Computed values

Task: estimate the HSE06 on r2SCAN geometries result for an In atom (bonded to 6 O at 2.11 to 2.28 Å) in amorphous oxide of In and Zn in the atomic ratio 1:1 (defect-free, melt-quenched sample 3) (remark: such values missed their lab check, which had only other elements; a learned potential made the glass).
Answer: ¹¹⁵In nuclear quadrupole coupling constant (C_Q) 163 MHz

Task: estimate the ωB97X-D3(BJ) result for gaseous AlH2(OSiMe3) (name: dihydrido(trimethylsiloxo)aluminium).
Answer: ZPE 3.528 eV